optB86b-vdW on r2SCAN geometries predicts that a neutral Si vacancy in RuSi (Pm-3m) (remark: not checked against measurements) has a defect formation energy with the Si chemical potential set to bulk Si of 0.60 eV.